Calculated properties

PBE run on Ga2SbBi [R3m] finished: atomic volume = 31.6 Å3/atom
PBE run on fluorite-type CoSi2 [Fm-3m] finished: cell length a = 5.359 Å; vs lab value: a = 5.37 Å (CaF2 type)